## amorphous Si3N4 slab terminated by NH2 (4.3 nm⁻²) and NH (4.3 nm⁻²), intact adsorbed BuNH2, coverage 0.86 × 10¹⁴ cm⁻²
r²SCAN on r²SCAN+rVV10 geometries results
remark: one small patch, and a learned potential made the glass; the surface is metastable, as it has a lower form; a bond of the surface opens
vacuum-level shift upon adsorption (vs. the adsorbate-free surface): -0.39 eV

## clean AlN(10-10), intact adsorbed WF6, coverage 1.08 × 10¹⁴ cm⁻²
r²SCAN on r²SCAN+rVV10 geometries results
remark: partly dissociated, with a bond stretched by over 18%; at best metastable, as a reacted form is lower
vacuum-level shift upon adsorption (vs. the adsorbate-free surface): 0.74 eV

## pristine p(2×2)-reconstructed Si(100) with buckled dimers, intact adsorbed N2O, coverage 0.85 × 10¹⁴ cm⁻²
r²SCAN on r²SCAN+rVV10 geometries results
remark: at best metastable, as a reacted form is lower
vacuum-level shift upon adsorption (vs. the adsorbate-free surface): 0.71 eV

## bare, unpassivated (0001) surface of the α polymorph of Al2O3, intact adsorbed PH3, coverage 0.73 × 10¹⁴ cm⁻²
r²SCAN on r²SCAN+rVV10 geometries results
vacuum-level shift upon adsorption (vs. the adsorbate-free surface): -0.75 eV

## surface of dried amorphous SiO2, with exposed Si atoms under strain and 1.4 free OH per square nanometre, reacted SiH2I2 (split into HI2Si (on O) and H (on Si)), coverage 0.69 × 10¹⁴ cm⁻²
r²SCAN on r²SCAN+rVV10 geometries results
remark: one small patch, and a learned potential made the glass; the surface is metastable, as it has a lower form; other products may be lower
vacuum-level shift upon adsorption (vs. the adsorbate-free surface): -0.04 eV

## amorphous HfO2 surface at a coverage of 6.7 OH per nm², reacted SOCl2 (split into ClO2S (with O from the slab, on Hf) and Cl (on Hf)), coverage 0.84 × 10¹⁴ cm⁻²
r²SCAN on r²SCAN+rVV10 geometries results
remark: one small patch, and a learned potential made the glass; other products may be lower
vacuum-level shift upon adsorption (vs. the adsorbate-free surface): 0.80 eV

## hydroxyl-terminated bixbyite Y2O3(111) with 3.1 bridging OH groups per square nanometer, adsorbed product of the step O-H* + SiMe3(NMe2) → O-SiMe3* + HNMe2, coverage 0.52 × 10¹⁴ cm⁻²
r²SCAN on r²SCAN+rVV10 geometries results
remark: the product may have lower forms
vacuum-level shift upon adsorption (vs. the adsorbate-free surface): 0.08 eV

## H-terminated Si0.5Ge0.5(100)-(2×1) (one H per dimer atom), reacted NF3 (split into F2N (on Ge) and F (on Si)), coverage 0.82 × 10¹⁴ cm⁻²
r²SCAN on r²SCAN+rVV10 geometries results
remark: one random arrangement of the alloy; other products may be lower
vacuum-level shift upon adsorption (vs. the adsorbate-free surface): 0.60 eV

## bare a-InGaZnO4 surface, intact adsorbed SiH(NMe2)3, coverage 0.86 × 10¹⁴ cm⁻²
r²SCAN on r²SCAN+rVV10 geometries results
remark: one small patch, and a learned potential made the glass; at best metastable, as a reacted form is lower; a bond of the surface opens
vacuum-level shift upon adsorption (vs. the adsorbate-free surface): -1.22 eV